{"formula": "La2CdSi", "sg": "Pmmm", "xc": "DFT-PBEsol", "remark": "without LO-TO splitting", "ω_max(Γ) [1/cm]": 252}
{"formula": "CaWF6", "sg": "Fm-3m", "xc": "DFT-r2SCAN", "remark": "without LO-TO splitting", "ω_max(Γ) [1/cm]": 662}
{"formula": "CsVSe3", "sg": "C222_1", "xc": "DFT-HSE06", "remark": "without LO-TO splitting", "ω_max(Γ) [1/cm]": 388}
{"formula": "NaCuS", "sg": "P6_3/mmc", "xc": "DFT (LDA)", "remark": "without LO-TO splitting", "ω_max(Γ) [1/cm]": 297}
{"formula": "Ga2Al5P4As3", "sg": "R3m", "xc": "PET-OMat-S (machine-learned potential)", "remark": "without LO-TO splitting", "ω_max(Γ) [1/cm]": 445}
{"formula": "Sr2ScAlO6", "sg": "Fm-3m", "xc": "PET-OMAD-S (machine-learned potential)", "remark": "without LO-TO splitting", "ω_max(Γ) [1/cm]": 738}
{"formula": "Y2H2ClI3", "sg": "P3m1", "xc": "HSE06+D3", "remark": "without LO-TO splitting", "ω_max(Γ) [1/cm]": 1011}
{"formula": "MgMoCu2", "sg": "P4/mmm", "xc": "PET-OMat-S (machine-learned potential)", "remark": "without LO-TO splitting", "ω_max(Γ) [1/cm]": 256}
{"formula": "CaAuHg3", "sg": "I4mm", "xc": "SOGGA11", "remark": "without LO-TO splitting", "ω_max(Γ) [1/cm]": 135}
{"formula": "YPdZnGe2", "sg": "I-4m2", "xc": "MACE-MPA-0 (machine-learned potential)", "remark": "without LO-TO splitting", "ω_max(Γ) [1/cm]": 241}
{"formula": "GaAl3N3As", "sg": "P3m1", "case": "-2.4% biaxial strain in the (0001) plane, other dimensions held", "xc": "DFT-r2SCAN", "remark": "without LO-TO splitting", "ω_max(Γ) [1/cm]": 766}
{"formula": "HfIrCu", "sg": "Cmcm", "case": "+1.6% biaxial strain in the (010) plane, other dimensions held", "xc": "DFT-r2SCAN", "remark": "without LO-TO splitting", "ω_max(Γ) [1/cm]": 210}
{"formula": "La6Al2O", "sg": "Fm-3m", "case": "+1.5% uniaxial strain along [110], other dimensions held", "xc": "MACE-MPA-0 (machine-learned potential)", "remark": "without LO-TO splitting", "ω_max(Γ) [1/cm]": 239}
{"formula": "Mn2CoGe", "sg": "F-43m", "xc": "HISS", "remark": "doubtful: the run may have ended in a false, metastable or unconverged electronic or spin state; without LO-TO splitting", "ω_max(Γ) [1/cm]": 271}
{"formula": "kesterite Cu2ZnGeS4", "sg": "I-4", "case": "+3% biaxial strain in the (100) plane, other dimensions held", "xc": "DFT-r2SCAN", "remark": "without LO-TO splitting", "ω_max(Γ) [1/cm]": 337}
{"formula": "InGeSb", "sg": "Cm", "case": "on the lattice of InGeBi", "xc": "SevenNet-0 (machine-learned potential)", "remark": "doubtful: it relaxed to a cell whose proportions differ from the given one's by over 8%; without LO-TO splitting", "ω_max(Γ) [1/cm]": 110}